DFT results

Within r²SCAN molecular dynamics, the N primary knock-on atom (PKA) in Si<sub>2</sub>N<sub>2</sub>O (sinoite phase, lattice parameters c < b < a, knock-on atom bound to 3 Si, supercell of 200 atoms at 0 K, launched with 29.7 eV in the [0.71 -0.33 1] direction, 32° from head-on toward a bonded neighbour, Si atom 1.4 Å ahead and 0.9 Å off the launch line, single run) is found to have a kinetic energy of the primary knock-on atom at 2.78 fs of 22.92 eV, a kinetic energy of the primary knock-on atom at 3.93 fs of 17.46 eV, a kinetic energy of the primary knock-on atom at 5.16 fs of 14.22 eV, a kinetic energy of the primary knock-on atom at 8.13 fs of 14.35 eV, a kinetic energy of the primary knock-on atom at 12.14 fs of 11.85 eV and a kinetic energy of the primary knock-on atom at 17.37 fs of 9.70 eV.
A recoiling N atom in GaN [P63mc] (wurtzite structure, bonded to 4 Ga, 192-atom cell at 0 K, kicked along [-0.37 1 -0.63 0.32], 20° from pointing at a bonded neighbour, on a line that passes 0.7 Å from the Ga atom 1.8 Å ahead, one trajectory after a recoil of 29.7 eV) was studied in r²SCAN molecular dynamics, where its kinetic energy of the primary knock-on atom at 293.3 fs equals 0.12 eV and its kinetic energy of the primary knock-on atom at 438.9 fs equals 0.47 eV.